We ran r²SCAN+rVV10 on the (10-13) surface plane of In2La3RbTe3 in P3m1, no. 156 and found that its surface energy γ is 0.60 J/m2.

When BiNaS2 in Ccc2, no. 37 is calculated with r2SCAN, the cell volume per atom is 23.9 Å³/atom.

We ran r2SCAN on NbAl12 in R-3 and found that its calculated E_g is 0.00 eV.

When Cd2Er in P6/mmm, no. 191 is calculated with r2SCAN, the formation energy E_f of the most favorable swap defect between two different elements is 1.50 eV.

We ran HSE06 on AuMo8Na15O32 in C2/m, no. 12 and found that its calculated E_g is 3.47 eV.

When As3KSc4Te2 in P63/mmc, no. 194 is calculated with r2SCAN, the B_0 is 59 GPa.

We ran r2SCAN on Er3GaGe2Ru2 in Cmc21, no. 36 and found that its B_0 is 110 GPa.

We ran the spin-polarised Bethe-Salpeter equation (on G0W0's levels from HSE06) on Al2O4V in P4122, no. 91 and found that its BSE energy of the first d-d exciton is 1.53 eV.